According to PBE+D3, Al2PAs (R3m) has an elastic modulus C13 of 38.05 GPa, an elastic modulus C33 of 155.0 GPa, an elastic modulus C44 of 39.26 GPa, a Poisson's ratio (Voigt–Reuss–Hill average) of 0.257, a HV (empirical estimate) of 6.724 GPa and a longitudinal acoustic velocity (polycrystalline average) of 6.699 km s⁻¹.

According to PBEsol, ordered AlP0.25As0.5Sb0.25 (R3m) has an elastic modulus C13 of 37.00 GPa, an elastic modulus C33 of 136.5 GPa, an elastic modulus C44 of 31.99 GPa, a Poisson's ratio (Voigt–Reuss–Hill average) of 0.272, a HV (empirical estimate) of 5.593 GPa and a longitudinal acoustic velocity (polycrystalline average) of 5.746 km s⁻¹.

At the PBE level, MgInAlO4 (R3m) shows an elastic modulus C13 of 107.3 GPa, an elastic modulus C33 of 255.3 GPa, an elastic modulus C44 of 70.66 GPa, a Poisson's ratio (Voigt–Reuss–Hill average) of 0.314, a longitudinal acoustic velocity (polycrystalline average) of 7.206 km s⁻¹ and a transverse elastic wave velocity in the polycrystal of 3.751 km s⁻¹.

At the PBEsol level, ordered LiTa0.5Nb0.5O3 (R-3) shows an elastic modulus C13 of 104.9 GPa, an elastic modulus C33 of 285.4 GPa, an elastic modulus C44 of 111.3 GPa, a Poisson's ratio (Voigt–Reuss–Hill average) of 0.227, a longitudinal acoustic velocity (polycrystalline average) of 6.833 km s⁻¹ and a transverse elastic wave velocity in the polycrystal of 4.062 km s⁻¹.

At the PW91 level, RuNiAl2 (P4/mmm) shows an elastic modulus C13 of 122.5 GPa, an elastic modulus C33 of 318.9 GPa and an elastic modulus C44 of 112.8 GPa.

At the PBE level, CsLiS (P6_3/mmc) shows an elastic modulus C13 of 11.03 GPa, an elastic modulus C33 of 47.23 GPa, an elastic modulus C44 of 14.00 GPa, a Poisson's ratio (Voigt–Reuss–Hill average) of 0.224, a longitudinal acoustic velocity (polycrystalline average) of 3.650 km s⁻¹ and a transverse elastic wave velocity in the polycrystal of 2.177 km s⁻¹.

At the PBEsol level, HfSiC2 (P3m1) shows an elastic modulus C13 of 109.0 GPa, an elastic modulus C33 of 346.8 GPa, an elastic modulus C44 of 3.31 GPa and a Poisson's ratio (Voigt–Reuss–Hill average) of 0.406.

At the PBE level, PbNaO2 (P4/mmm) shows an elastic modulus C13 of 33.73 GPa, an elastic modulus C33 of 270.9 GPa and an elastic modulus C44 of 46.04 GPa.